an excess sulfur atom in a-Ru50Ta50 (in one cell, at the highest saddle of the easiest endless path, with nearby atoms Ru 2.25, Ta 2.30, Ta 2.35, Ta 2.37, Ru 2.38, Ta 2.71 Å away, without zero-point energy) was studied in PBEsol on rescaled r²SCAN geometries (remark: not checked against measurements; for H in metallic glasses such barriers are mostly above the measured ones; a learned potential made the glass), where its activation energy of permeation (per atom, from triplet S2 gas) equals 0.13 eV and its activation energy of diffusion equals 2.58 eV.